Computed values

Task: estimate the HSE result for C on O's site near the interface of amorphous SiO2 on amorphous InGaZnO4 (1.2 Å into the amorphous SiO2 from interface 1) (remark: one site in one model; one charge is only metastable; this method missed its lab check).
Answer: thermodynamic charge-state transition energy (0/-1) measured from the valence band top of amorphous InGaZnO4 3.02 eV and thermodynamic charge-state transition energy (-1/-2) measured from the valence band top of amorphous InGaZnO4 3.94 eV